First-principles data

double perovskite MnCoY2O6, (010) facet, 11.1 Å slab by r²SCAN (remark: doubtful: the run may have ended in a false, metastable or unconverged electronic or spin state) -> DOS near EF (about ±0.2 eV) 0.525 states/eV per atom, spin polarization ratio near the Fermi energy -86.88 %
MoVTi2C4 (space group R3m, rhombohedral), (11-20) facet, 4.5 Å slab by HSE06 -> DOS near EF (about ±0.2 eV) 0.250 states/eV per atom